First-principles data

- ordered Hg₀.₂₅Zn₀.₇₅Te (space group Pmn2₁), gap: HSE06, wavelength: 589, thickness: 500: r2SCAN with independent particles and HSE06's gap polarization-dependent absorption edge shift 0.14 eV, α(589 nm) 3.92 per μm, theoretical maximum solar cell efficiency for a film 500 nm thick 26.7 %, independent-particle electronic dielectric constant 8.03
- HgCd2Te3 (space group Cc): r2SCAN+rVV10 mean atomic volume 35 Å3/atom